HSE06 on r2SCAN geometries predicts that an O atom (bonded to 1 Ga and 2 Zn; 3.51 Å from the defect) at interstitial H (charge -1; as a hydroxyl; nearest metals Ga at 2.4 Å, Zn at 2.5 Å, Zn at 3.1 Å, Ga at 3.1 Å and Zn at 3.2 Å) in a-GaZnO (Ga:Zn = 2:1) (remark: such values missed their lab check; a learned potential made the glass; it may ionize in a larger cell; metals trap two of the electrons) has a quadrupole coupling C_Q of ¹⁷O of -4.75 MHz.

r2SCAN with semicore states gives an O atom (bonded to 3 Ga at 1.80 to 1.92 Å) in amorphous Ga2O3 (defect-free, quenched sample 5) (remark: such values missed their lab check; a learned potential made the glass) a quadrupole coupling C_Q of ¹⁷O of 4.91 MHz.

DFT-r2SCAN gives an O atom (bonded to 2 In, 1 Ga and 1 Zn; to 2 In and 1 Ga without the defect; 2.52 Å from the defect) at an O vacancy with one H 2.1 Å away (charge -1; as H on metal; the missing O was bonded to 2 Ga and 1 Zn; the metals nearest to the vacant site are Ga at 1.6 Å, Zn at 1.9 Å, Ga at 1.9 Å, Ga at 2.7 Å and Zn at 3.4 Å) in a-In–Ga–Zn–O with cation ratio In:Ga:Zn = 2:1:1 (remark: such values missed their lab check; a learned potential made the glass; it may ionize in a larger cell; metals trap two of the electrons, and in HSE06 such forms are almost never as stable as charge +1) a quadrupole coupling C_Q of ¹⁷O of 2.76 MHz and a field-gradient asymmetry η of 0.88.

LAK on r2SCAN geometries gives an O atom (bonded to 2 In, 1 Ga and 1 Zn; to 2 In and 1 Ga without the defect; 2.66 Å from the defect) at interstitial H (charge -1; as H on metal; nearest metals In at 1.8 Å, In at 3.0 Å, Ga at 3.1 Å, Ga at 3.2 Å and Ga at 3.2 Å) in amorphous In-Ga-Zn oxide (In:Ga:Zn = 1:4:1) (remark: such values missed their lab check; a learned potential made the glass; usually not the lowest form at this charge; includes a lasting rearrangement of the glass) a quadrupole coupling C_Q of ¹⁷O of -2.33 MHz.

DFT-r2SCAN gives an O atom (bonded to 3 Ga; 3.27 Å from the defect) at an O vacancy holding one H (charge +1; as H on metal; the missing O was bonded to 1 In and 2 Ga; nearest metals Ga at 1.7 Å, Ga at 1.8 Å, In at 2.6 Å, Ga at 3.3 Å and In at 3.7 Å) in a-InGaO (In:Ga = 1:5) (remark: such values missed their lab check; a learned potential made the glass) a quadrupole coupling C_Q of ¹⁷O of 5.53 MHz and a field-gradient asymmetry η of 0.18.

DFT-r2SCAN predicts that an O atom (neighbours Ga at 1.83 Å (which has 4 O), Ga at 1.94 Å (5 O), Ga at 1.96 Å (4 O); 2.61 Å from the defect) at an O vacancy holding two H (charge 0; as two H on metals; the missing O was bonded to 3 Ga; nearest metals Ga at 1.8 Å, Ga at 2.1 Å, Ga at 2.2 Å, Ga at 3.1 Å and Zn at 3.4 Å) in a-GaZnO (Ga:Zn = 5:1) (remark: such values missed their lab check; a learned potential made the glass) has a quadrupole coupling C_Q of ¹⁷O of 5.68 MHz and a field-gradient asymmetry η of 0.52.

LAK on r2SCAN geometries predicts that an O atom (bonded to 3 In; 3.26 Å from the defect) at interstitial H (charge -1; as a hydroxyl; nearest metals In at 2.5 Å, In at 2.6 Å, In at 2.8 Å, In at 3.0 Å and In at 3.3 Å) in a-InGaO (In:Ga = 3:1) (remark: such values missed their lab check; a learned potential made the glass; it may ionize in a larger cell; metals trap two of the electrons, and in HSE06 such forms are almost never as stable as charge +1) has a quadrupole coupling C_Q of ¹⁷O of 3.37 MHz.

DFT-r2SCAN gives an O atom (bonded to 4 Zn; 3.05 Å from the defect) at an O vacancy holding one H (charge +1; as H on metal; the missing O was bonded to 1 Ga and 3 Zn; nearest metals Zn at 1.9 Å, Ga at 2.0 Å, Zn at 2.0 Å, Zn at 2.4 Å and Zn at 3.1 Å) in a-GaZnO (Ga:Zn = 1:5) (remark: such values missed their lab check; a learned potential made the glass) a quadrupole coupling C_Q of ¹⁷O of -1.80 MHz and a field-gradient asymmetry η of 0.54.